When Ir7Nb5 (Pmm2, no. 25) (-1.2% [010] uniaxial strain) is calculated with DFT-r2SCAN, the distance from iridium to the furthest atom in its first coordination sphere is 2.892 Å and the mean lateral strain ε_lat is 0.366 %.
We ran DFT-PBEsol on SnIrMn2Sc3Ge2 (Amm2, no. 38) (+1.5% [010] uniaxial strain) and found that its distance from iridium to the furthest atom in its first coordination sphere is 2.810 Å and its mean lateral strain ε_lat is -0.377 %.
When IrN2 (P2_1/c, no. 14) (ε_biax = -1.5% in the (100) plane) is calculated with DFT-HSE06, the distance from iridium to the furthest atom in its first coordination sphere is 2.079 Å and the out-of-plane strain normal to (100) is 0.575 %.
When Al4Ni2IrRu (Pmm2, no. 25) is calculated with DFT-r2SCAN, the distance from iridium to the furthest atom in its first coordination sphere is 3.001 Å.
When Ir2Co3Si5 (C2/m, no. 12) (+0.8% [100] uniaxial strain) is calculated with DFT-r2SCAN, the distance from iridium to the furthest atom in its first coordination sphere is 2.828 Å and the mean lateral strain ε_lat is -0.322 %.
We ran DFT-r2SCAN on Pb2IrCa (Cmcm, no. 63) and found that its distance from iridium to the furthest atom in its first coordination sphere is 3.261 Å.
We ran DFT-r2SCAN on Ir3Ru2NiBa3As6 (F222, no. 22) (ε_biax = -1.2% in the (100) plane) and found that its distance from iridium to the furthest atom in its first coordination sphere is 2.443 Å and its out-of-plane strain normal to (100) is 0.892 %.
When CaMg2Ir (Cmcm) (+0.5% biaxial strain in the (001) plane) is calculated with DFT-r2SCAN, the distance from iridium to the furthest atom in its first coordination sphere is 3.063 Å and the out-of-plane strain normal to (001) is -0.400 %.